Calculated properties

4H-carborundum in P6₃mc, complex of a silicon-on-carbon antisite and a vanadium substitutional on silicon, 4H, charge 0, electron spin 1/2, cubic-like (k) C and Si lattice sites, roughly C1 site symmetry by PBEsol on HSE06 geometries → total spin population on the C atoms 0.09 electrons, total spin population on the Si atoms 0.12 electrons, total spin population on the V atoms 0.79 electrons